compound  system  method  remark  integrated spin magnetization in the atom's Voronoi volume [electrons]  d-orbital spin population in the atom's PAW sphere [electrons]
monoclinic HfO₂  Oᵢ–Sn_Hf complex, charge -1, spin 1/2, about C1 symmetry, nucleus: Hf with 7 O at 2.04 to 2.25 Å, 3.19 Å from the atom with the most spin  HSE06  this charge is never the stable one  -0.006  -0.006